First-principles data

Crystal, Case, Theory, Remark, Isotropic hyperfine constant a(²⁵Mg) [MHz], Anisotropic ²⁵Mg hyperfine coupling constant b (A∥ = a + 2b) [MHz]
MgO, "Sc substituting for Mg adjacent to B substituting for Mg (Sc_{Mg}–B_{Mg}), charge -1, spin 1/2, about Cs symmetry, nucleus: Mg with 6 O at 2.05 to 2.12 Å, 3.31 Å from the atom with the most spin", r²SCAN on HSE06 geometries, the isotropic part lacks core polarization, -3.95, -0.31